Computed values

HSE06 run on ferroelectric TaLiO3 (R3c, rhombohedral), substitutional Na on the Ta site (Na_Ta) (remark: the host's gap is unsure) finished: transition level ε(+4/+3) measured from the VBM = 1.38 eV, transition level ε(+4/+3) measured down from the CBM = 4.11 eV, transition level ε(−1/−2) measured from the VBM = 1.76 eV, transition level ε(−1/−2) measured down from the CBM = 3.72 eV, transition level ε(−2/−4) measured from the VBM = 1.89 eV, transition level ε(−2/−4) measured down from the CBM = 3.60 eV
optB88-vdW on rev-vdW-DF2 geometries run on bare Mo(110) substrate, ordered monolayer of the alkyne C12H5F17 (R-C≡CH → RCC* + ½ H2, R = 1H,1H,2H,2H-perfluorodecyl), 3.58 molecules per nm², 1 per cell (remark: not checked against measurements; noisy by about 0.05 eV) finished: WF of the uncoated surface = 4.85 eV
RPBE ΔSCF on r²SCAN+rVV10 geometries run on bare Ir(111), N atom (bonded to 3 C, and to Ir of the surface) of intact adsorbed NMe3, coverage 0.98 per nm² (remark: its lab check passed, but had no case like this) finished: N 1s BE (vs. EF, one-point calibration to experiment) = 400.07 eV
ωB97M-V//ωB97X-D3(BJ) run on silylation channel of the gas-phase Nb(CH3)3Cl2 + Si2H6 reaction leading to Nb(SiH3)(CH3)3Cl + SiH3Cl (remark: not checked against measurements) finished: singlet TS enthalpy relative to isolated reactants (T = 298 K) = 162.1 kJ/mol
LDA on r²SCAN+rVV10 geometries run on a shorted capacitor of tetragonal (P4mm) BaTiO3 (001) between Pt(001) electrodes, 17 cation planes thick, ending in TiO2, fcc Pt strained to fit the film, abrupt single-domain model (remark: not checked against measurements; carriers spilled into the film in r2SCAN+rVV10, so barriers and fields reflect a pinned band edge, not the interface) finished: electric field in the film perpendicular to the interfaces (positive in the polarisation direction) = -1.6 MV/cm
RPBE//rev-vdW-DF2 run on the reaction OC(O)CC(O)CF2O* → CF2C(O)CC(O)O* + O* on Cu(111) finished: forward barrier Ea,fwd, referenced to the adsorbed reactant = 1.30 eV
r²SCAN+rVV10 run on adsorbate-free Ru(0001), C atom (in C3H9Si; bonded to 3 H and Si; one of 3 alike) of the adsorbed product of the step SiMe3(NMe2) → SiMe3* + NMe2*, coverage 0.99 per nm² (remark: the product may have lower forms) finished: minimum bond distance r_min(C–H) = 1.09 Å, distance from C to its farthest bonded H neighbor = 1.10 Å, interatomic distance between bonded C and Si atoms = 1.89 Å, height relative to the topmost heavy atom of the surface before adsorption = 3.2 Å
r²SCAN-D4/SMD//B3LYP-D4 run on H3PO4-mediated Ga–O bond scission in the Ga2O3 model cluster Ga(OH)2(H2O)-OGa(OH)2(H2O) in water, 3 further explicit waters, etchant at 1 mol/L, a path on which the metal first binds the new group (remark: this method missed its lab check; the metal has fewer neighbors than in many solids, so may react far more easily than its film; the metal may hold too few waters; ωB97M-V's barriers on metals are below measured ones; forms with a further bridge, which can be much lower, were left out) finished: Gibbs free energy of activation ΔG‡ at 25 °C for the greatest climb from the reactants or any previously reached minimum = 30.2 kJ/mol, lg(k/s⁻¹) per bond from Eyring theory at 25 °C and c(etchant) = 1 mol/L = 7.5
HSE06 on r²SCAN+rVV10 geometries run on layered hexagonal (held flat) Zn0.67Mg0.33O with Y on 4.17% of the cation sites and compensating vacancies on 2.08% of the cation sites, stress-free, one quasi-random Zn29Mg16Y2O48 cell (remark: this method missed its lab check) finished: calculated band gap (counting any defect levels) = 3.2 eV
ωB97M-V//r²SCAN+rVV10 run on α-AlF3(01-12), 5c site, ligand transfer F* + BBr3 → Br* + BFBr2, which hands Br to a top Al atom (originally bonded to 5 F), 1.92 nm² cell (remark: not checked against measurements; the ligand ends on another atom) finished: reaction energy from the separated reactants to the separated products = -0.38 eV, energy of the desorbed gaseous product relative to its adsorbed state = 1.01 eV
harmonic transition-state theory on RPBE//rev-vdW-DF2 run on the reaction AlH(N(CH3)3)* → Al(N(CH3)3)* + H* on Pt(111) (remark: a pose with a barely broken bond is lower; the saddle is mainly another motion than the bond's breaking) finished: log10 of the rate constant of the forward reaction in s⁻¹ at 200 °C = 12.3, log10 of the rate constant of the forward reaction in s⁻¹ at 300 °C = 12.3, log10 of the rate constant of the forward reaction in s⁻¹ at 400 °C = 12.4
PBE0-D3(BJ)/SMD//B3LYP-D4 run on formation of SiF3(OH) and SiH3(CH2SiH3) from SiF3(CH(SiH3)2) and H2O in aqueous solution, undissociated molecules at 1 mol/L in pure water, no explicit solvent (remark: checked against only a few measurements) finished: reaction Gibbs energy ΔrG at 25 °C = -77.7 kJ/mol
ωB97M-V/SMD//B3LYP-D4 run on Si–O bond cleavage in Si(OH)3-OSi(OH)3 (a cluster model of SiO2) by OH⁻ in aqueous solution, 6 further explicit waters, etchant at 1 mol/L, associative path (remark: this method missed its lab check; in ωB97M-V/SMD it lies below a neighboring minimum, so is no barrier from that side) finished: free energy of the second transition state (2 hydrogen transfers) with respect to the isolated reactants at 25 °C = 19.4 kJ/mol
HSE06 on r²SCAN geometries run on amorphous form of InGaZnO4, O atom (bonded to 2 Ga and 2 Zn; to 2 Ga and 1 Zn without the defect; 3.40 Å from the defect) at interstitial H (charge +1; as a hydroxyl; nearest metals Zn at 2.5 Å, In at 2.6 Å, Ga at 3.0 Å, In at 3.0 Å and In at 3.2 Å) (remark: such values missed their lab check; a learned potential made the glass; includes a lasting rearrangement of the glass; the sign means little, as η is near 1) finished: ¹⁷O quadrupole coupling C_Q (eQV_zz/h) = -2.56 MHz
LAK on r²SCAN geometries run on a-In-Zn-O (cation ratio In:Zn = 1:1), O atom (bonded to 3 In and 1 Zn; 3.53 Å from the defect) at interstitial H (charge +1; as a hydroxyl; nearest metals In at 2.6 Å, Zn at 2.6 Å, In at 2.7 Å, In at 2.9 Å and In at 3.0 Å) (remark: such values missed their lab check; a learned potential made the glass; includes a lasting rearrangement of the glass) finished: ¹⁷O quadrupole coupling C_Q (eQV_zz/h) = 2.94 MHz
B2GP-PLYP-D3(BJ)//ωB97X-D3(BJ) run on gas-phase dissociative electron attachment e⁻ + CH3CO → CH2=C=O⁻ + H, parent molecule: acetyl radical (remark: not checked against measurements) finished: 0 K thermochemical threshold energy = 2.09 eV
r²SCAN run on WSi2 (I4/mmm), interstitial F (remark: not checked against measurements) finished: defect formation energy relative to the lowest-energy F site at the W-rich limit where a native defect becomes spontaneous = 3.95 eV, defect formation energy relative to the lowest-energy F site at the Si-rich limit where a native defect becomes spontaneous = 4.57 eV, formation energy relative to the most stable F site, at the midpoint of the chemical potential range = 2.57 eV
r²SCAN+rVV10 run on periodic (111) heterostructure of alternating B1-phase MgO and BeO layers, 5 and 1 cation planes in turn, stress-free, space group C2/m, pseudocubic axes a ≤ b ≤ c (remark: not checked against measurements) finished: lattice constant a = 3.912 Å, b = 4.256 Å, unit-cell edge length c = 4.294 Å, volume per formula unit = 17.84 Å^3, maximum deviation of the cell angles from 90° = 2.3 deg
HSE06 on r²SCAN+rVV10 geometries run on Pca2_1 Hf0.5Zr0.5O2 (101) slab in vacuum (6 cation layers), polar axis c, Hf and Zr in alternate planes, bare (remark: this method missed its lab check; the k-mesh can miss a band edge) finished: ionisation energy from the bulk band edge (polarisation's positive face) = 7.24 eV, ionisation energy from the bulk band edge (polarisation's negative face) = 8.22 eV
rev-vdW-DF2 on r²SCAN+rVV10 geometries run on amorphous SiO2, one He atom, at one cell's bottleneck, in a ring of 7 Si and 7 O atoms, centred 2.29 Å from the nearest atom of the undisturbed glass, closest contact He to O 2.38 Å (remark: not checked against measurements; a learned potential made the glass) finished: energy barrier for permeation from the gas phase to the highest saddle point on the most favourable path through the glass = 0.22 eV, bottleneck energy of the easiest diffusion path through the glass, relative to the most stable site = 0.27 eV
ωB97M-V//r²SCAN+rVV10 run on amorphous HfO2 with 6.7 OH per nm², reaction O-H* + HfCl4 → O-HfCl3* + HCl at a full inhibitor layer of 2,2,6,6-tetramethyl-3,5-heptanedione (enol) (bound by Hthd + OH* → C11H19O2* + H2O; 1.7 per nm²), less one molecule per cell,, 1.19 nm² cell (remark: not checked against measurements; one patch of a glass that a learned potential made) finished: reaction energy from the separated reactants to the separated products = -1.68 eV
ωB97M-V//r²SCAN+rVV10 run on a-TiO2 (4.1 OH/nm²), RuO4 adsorbed, 1.46 nm² cell (remark: not checked against measurements; one patch of a glass that a learned potential made) finished: E_ads of the molecule (negative = bound) = -0.59 eV
HSE06 on HSE06+D3(BJ) geometries run on amorphous HfO2 on monolayer WS2, Hf atom (bonded to 7 O at 2.09 to 2.32 Å; 5.5 Å into the amorphous HfO2 from the interface) in a stack (remark: one small model of the interface) finished: q_Hf (IAO, ground state) = 1.56 e
r²SCAN with semicore states run on amorphous phase of In-Ga-Zn-O with 1:1:4 cation stoichiometry, O atom (bonded to 1 In, 1 Ga and 2 Zn at 1.84 to 2.28 Å), defect-free, quenched sample 2 (remark: such values missed their lab check; a learned potential made the glass) finished: ¹⁷O quadrupole coupling C_Q (eQV_zz/h) = 2.93 MHz